NaPdInF₆ (#163)
functional: r2SCAN
avg. Bader charge (Na): 0.92 e
avg. Bader charge (Pd): 1.31 e
avg. Bader charge (In): 2.18 e
avg. Bader charge (F): -0.73 e

YCo₃Zn₂ (#191)
functional: r2SCAN
real part ε1 of the complex permittivity for 633 nm light: -3.5
ε2 at 633 nm: 18

InCr3VTe8 (R3m)
functional: r²SCAN+rVV10
magnitude of the Cr spin magnetic moment with spin-orbit coupling: 3.12 μ_B
magnitude of the V spin magnetic moment with spin-orbit coupling: 2.01 μ_B
magnitude of the Te spin magnetic moment with spin-orbit coupling: 0.18 μ_B
total spin magnetic moment with spin-orbit coupling: 10.18 μB per formula unit

KEuFeH₆ (#216)
functional: r2SCAN
volume magnetization μ0M: 0.67 T

SrPdAuGe₂ (#119)
functional: r2SCAN
spectral extent of optical hyperbolicity: 0.00 eV
⟨ε2^inter⟩ (800–2500 nm): 17

Li₂PbRuF₈ (#12)
functional: r2SCAN
hole effective mass mh* at 5° from [001]: 11 mₑ
hole effective mass at 5 degrees from the direction perpendicular to the bc plane: 26 mₑ
b-axis hole effective mass: 27 mₑ

Nb₂NiSe₄S₂ (#12)
functional: r²SCAN+rVV10
principal EFG component Vzz at the Ni site: -8.78 ×10²¹ V/m²
ηQ(Ni): 0.14
abs(CQ) for Ni: 34.4 MHz
highest Ni NQR frequency: 17.3 MHz
principal EFG component Vzz at the Nb site: 4.28 ×10²¹ V/m²
ηQ(Nb): 0.57

Cs₂U(BO₃)₂ (#166)
functional: r²SCAN+U
principal EFG component Vzz at the Cs site: 7.15 ×10²¹ V/m²
ηQ(Cs): 0.00
abs(CQ) for Cs: 0.593 MHz
highest Cs NQR frequency: 0.127 MHz
principal EFG component Vzz at the B site: 2.64 ×10²¹ V/m²
ηQ(B): 0.00